{"formula": "rhombohedral Ge2Si7C", "sg": "R3m, #160", "xc": "PET-OMAD-S (machine-learned potential)", "E_form [eV/atom]": 0.19}
{"formula": "tetragonal ordered Ta0.75Nb0.25Mo", "sg": "P4/mmm, #123", "case": "hafnium on the niobium site (Hf_{Nb}), on 1 of 4 sublattice sites", "xc": "hybrid DFT (HSE06)", "density of states within about 0.4 eV of the Fermi energy [states/eV per atom]": 0.674}
{"formula": "YIr4Ga6", "case": "(001) film, about 9 Å thick (on the ordered crystal's own axes), with Cd for the outermost Ga", "xc": "DFT (r2SCAN)", "workfunction [eV]": 4.04}
{"formula": "Co3Cu", "sg": "P-6m2", "xc": "DFT (r2SCAN)", "density of states within about 0.4 eV of the Fermi energy [states/eV per atom]": 0.837, "degree of spin polarisation around E_F [%]": -66.69, "maximum local spin moment [μB]": 1.849}
{"formula": "hexagonal MnFe3", "sg": "P6_3/mmc, #194", "xc": "SevenNet-0 (machine-learned potential)", "G_VRH [GPa]": 76.89, "VRH-averaged elastic modulus E [GPa]": 192.7, "C11 [GPa]": 250.1, "C12 [GPa]": 144.4, "C13 [GPa]": 13.54, "C33 [GPa]": 329.6}
{"formula": "Ba2VN3", "sg": "Cmcm", "case": "neutral N vacancy (5-fold site), 36-atom cell", "xc": "DFT (r2SCAN)", "mean outward NN displacement Δr around the defect [Å]": 0.238, "maximum displacement of a host atom from its unrelaxed position [Å]": 0.256}
{"formula": "NaCl-type cadmium selenide", "case": "nickel on the cadmium site (Ni_{Cd}), on 1 of 16 sublattice sites", "xc": "DFT (PBEsol)", "lattice parameter along the a axis [Å]": 5.612, "average of the 6 shortest interatomic distances from the doping site [Å]": 2.589, "lattice volume change on a per-atom basis [%]": -0.839}
{"formula": "orthorhombic TlHgCl3", "sg": "Pnma, #62", "case": "(010)-oriented surface, 4.3 Å thick", "xc": "hybrid DFT (HSE06)", "ionisation energy [eV]": 7.70}
{"formula": "tetragonal Ti2Ge", "sg": "P4/nmm, #129", "xc": "DFT (PBEsol)", "lattice parameter along the a axis [Å]": 3.650, "cell length c [Å]": 7.121}
{"formula": "cubic Ta3In", "sg": "Pm-3n, #223", "xc": "SevenNet-0 (machine-learned potential)", "Poisson's ratio from the Hill-averaged bulk and shear moduli": 0.399, "polycrystalline longitudinal sound velocity [km/s]": 4.077, "transverse acoustic velocity v_T in polycrystalline form [km/s]": 1.670, "Debye temperature derived from elastic moduli [K]": 210.8}
{"formula": "orthorhombic PdAu5In2", "sg": "Pbam, #55", "case": "neutral palladium-site vacancy (V_{Pd}), 32-atom cell, chemical potentials of the pure elements", "xc": "DFT (r2SCAN)", "formation enthalpy [eV]": 0.73}
{"formula": "full-Heusler Co2FeAl", "case": "silver on the cobalt site (Ag_{Co}), 12.5% Ag doping", "xc": "PBEsol+DMFT", "largest local d moment surviving at long times in the paramagnet [μB]": 2.552, "largest equal-time local magnetic moment of any d shell [μB]": 2.760}
{"formula": "monoclinic AsSBr", "sg": "P2_1/m, #11", "case": "zinc on the arsenic site (Zn_{As}), on 1 of 8 sublattice sites", "xc": "PET-OMat-S (machine-learned potential)", "remark": "doubtful: it includes the strain energy of another functional's geometry", "substitution energy [eV]": -0.57}
{"formula": "monoclinic Cs2BaI4", "sg": "C2/m, #12", "case": "neutral barium-site vacancy (V_{Ba}), 28-atom cell, chemical potentials of the pure elements", "xc": "r2SCAN+D4", "formation enthalpy [eV]": 7.49}
{"formula": "orthorhombic NaCNS", "sg": "Pnma, #62", "case": "chlorine on the sulfur site (Cl_{S}), on 1 of 8 sublattice sites", "xc": "mBEEF", "calculated maximum gap around the Fermi energy [eV]": 3.064, "calculated energy gap between occupied and unoccupied states [eV]": 1.748}
{"formula": "Ta4Ga2C", "case": "(100)-oriented film, ca. 7 Å thick, in the ordered crystal's own setting, outermost Ta sites occupied by Nb", "xc": "rMS-RPBEl", "density of states within about 0.2 eV of the Fermi energy [states/eV per atom]": 0.688}
{"formula": "Sn2PtS6", "case": "neutral sulfur-site vacancy (V_{S}) (next to 1 Pt and 2 Sn) in a sheet, periodic cell with 27 atoms", "xc": "DFT (r2SCAN)", "remark": "doubtful", "electron affinity (EA) [eV]": 4.88}
{"formula": "orthorhombic Sr2CaP4", "sg": "Fdd2, #43", "case": "(010)-oriented surface, 4.3 Å thick", "xc": "DFT (PBEsol)", "ionisation energy [eV]": 3.22}
{"formula": "orthorhombic PtCoRh4Al6", "sg": "Amm2, #38", "xc": "DFT (PBEsol)", "crystallographic density D_x [g cm⁻³]": 8.773, "mean nearest-neighbour (NN) spacing [Å]": 2.532, "lattice parameter along the a axis [Å]": 6.223, "lattice parameter b [Å]": 4.096, "cell length c [Å]": 12.29, "average distance between Co and its 8 nearest neighbours [Å]": 2.520}
{"formula": "TiNb", "case": "(110)-oriented film, slab thickness of about 14 Å", "xc": "hybrid DFT (HSE06)", "density of states within about 0.2 eV of the Fermi energy [states/eV per atom]": 1.364}
{"formula": "tetragonal Rh4NiZnIn2", "sg": "P4/mmm, #123", "case": "neutral indium-site vacancy (V_{In}) (site 1 of 2), periodic cell with 32 atoms", "xc": "r2SCAN-L", "density of states within about 0.4 eV of the Fermi energy [states/eV per atom]": 0.718, "degree of spin polarisation around E_F [%]": -27.55, "net μ_spin per cell [μB]": 8.619, "maximum local spin moment [μB]": 1.015}
{"formula": "HfZrGe2", "sg": "R-3m", "case": "neutral Zr-on-Hf antisite, 28-atom cell, from the pure elements", "xc": "vdW-DF3-opt1", "remark": "doubtful: it includes the strain energy of another functional's geometry", "formation enthalpy [eV]": -0.34}
{"formula": "monoclinic RbNaCdO2", "sg": "C2/c, #15", "case": "(001)-oriented surface, 7.2 Å thick", "xc": "hybrid DFT (HSE06)", "mean nearest-neighbour (NN) spacing [Å]": 2.252, "extent of the slab's atomic coordinates along the surface normal [Å]": 5.990, "shortest interatomic distance [Å]": 2.012}
{"formula": "tetragonal AgCl (silver chloride)", "sg": "P4_2/mnm, #136", "case": "(110)-oriented surface, 17.5 Å thick", "experiment": "AgCl (Fm-3m): electron affinity 3 eV", "xc": "hybrid DFT (HSE06)", "remark": "doubtful: the cells may differ in a second way, such as a distortion that only some of them made, so their differences needn't come from the stated change", "electron affinity (EA) [eV]": 4.46}